Computed values

r2SCAN+rVV10 run on amorphous SiO2 with 4.1 OH/nm², loss peak (mostly the O-H stretch of hydrogen-bonded OH bonded to Si) in the infrared difference spectrum (after less before, reacting groups only, field normal to the surface, 20 cm-1 line width) of the step O-H* + O-Ru(C5H5)* → (O)2Ru* + CpH (earlier: RuCp2 binds at O-H and loses Cp as CpH), lateral cell size 1.5 nm² (remark: such values missed their lab check in r2SCAN+rVV10; one small patch, and a learned potential made the glass; the product may have lower forms) finished: harmonic frequency ω = 3510 cm⁻¹